DFT results

According to DFT-HSE06, CuAs₂ [Pca2₁, #29] has a computed band gap E_g of 1.0 eV.

According to DFT-r2SCAN, Cs₈AuTl₃In₈ [R3̄c, #167] has a cell volume per atom of 45 Å³ per atom.

At the DFT-r2SCAN level, the (001) face of ZnBi₂ [P4₁2₁2, #92] shows an E_surf of 0.2 J m-2.

According to r2SCAN+rVV10, BaMg₂Bi₂ [P3̄m1, #164] has a computed band gap E_g of 1.1 eV.